DFT results

ordered Mg0.25Cd0.5Zn0.25Se (P1, triclinic); PET-OMat-S (machine-learned potential); formation energy per atom: -0.79 eV/atom
Nb2Se5 (Pmm2, orthorhombic); MACE-MPA-0 (machine-learned potential); formation energy per atom: -0.39 eV/atom
FePd (Pm-3m, cubic); r²SCAN (remark: not the ground state); formation energy per atom: -0.02 eV/atom
LiPSe2 (C2/m, monoclinic); MACE-MPA-0 (machine-learned potential); formation energy per atom: -0.51 eV/atom
Sn3N4 (P31c, trigonal); PBEsol; formation energy per atom: 0.23 eV/atom
YFe2Si2 (I4/mmm); PBE (remark: doubtful: it includes the strain energy of another functional's geometry); formation energy per atom: -0.66 eV/atom
W2MoO9 (P-3m1); AM05 (remark: doubtful: it includes the strain energy of another functional's geometry); formation energy per atom: -1.99 eV/atom
Ga6AlAs3Sb4 (R3m, rhombohedral); PBE+D3(BJ); formation energy per atom: -0.17 eV/atom
WReS4 (R3m); PBE+D3(BJ); formation energy per atom: -0.65 eV/atom
Cu3NbS2Te2 (Cmm2); PBE; formation energy per atom: -0.27 eV/atom
TaVS5 (P2_1/m, monoclinic); optB86b-vdW; formation energy per atom: -0.71 eV/atom
Al3B5N8 (Pmm2, orthorhombic); rev-vdW-DF2; formation energy per atom: -1.00 eV/atom